Computed values

Within HSE06, V_O + 2 H near the amorphous SiO2/amorphous InGaZnO4 interface, model 2 (0.5 Å into the amorphous InGaZnO4 from interface 2) (remark: one site in one model; the glass itself may hold the carrier; the passivant doesn't stay bonded at the defect; a nearby site is lower; a lower state of another sort isn't counted; includes a wider rearrangement of the stack; an unsure charge correction; this method missed its lab check) is found to have a (+4/+2) charge transition level above the a-InGaZnO4 VBM of 2.53 eV. C on O's site in α-quartz SiO2 (space group P3221) (charge +1, spin 1/2, about C1 symmetry, nucleus: O with 1 C at 1.38 Å and 1 Si at 1.67 Å, 1.38 Å from the atom with the most spin) was studied in PBEsol on HSE06 geometries (remark: this charge is never the stable one), where its ¹⁷O isotropic hyperfine coupling constant equals -7.63 MHz, its uniaxial hyperfine constant b of the oxygen-17 nucleus (A∥ = a + 2b) equals -27.2 MHz, its nuclear quadrupole coupling constant of ¹⁷O equals -9.57 MHz and its spin-up minus spin-down electron count in the atom's Voronoi cell equals 0.158 electrons. Within TASK on r²SCAN geometries, aluminum-doped germanium (Fd-3m) with a substitutional dopant concentration of 2.0×10²⁰ cm⁻³ (0.463 at.%) (periodic array of neutral dopants, at the undoped r2SCAN lattice, no spin-orbit coupling, conduction band edge taken at L) (remark: the same calculation in HSE06 missed its lab check; the band edge that is followed isn't the host's outermost in this method) is found to have a computed host band gap change from the same number of free holes alone (jellium countercharge, no dopant atoms) of 0.002 eV. V_O near the SiO2/4H-SiC interface, polar (0001) and (000-1) faces (3.4 Å into the amorphous SiO2 from interface 1, the Si face, (0001), of 4H-SiC against SiO2, at a site bonded to 2 Si) was studied in HISS (remark: one site in one model; a metastable level in HSE06; the same calculation in HSE06 missed its lab check), where its E(+2/+1) − EV in terms of the 4H-SiC valence band edge equals 1.49 eV and its E(+1/0) − EV in terms of the 4H-SiC valence band edge equals 1.11 eV.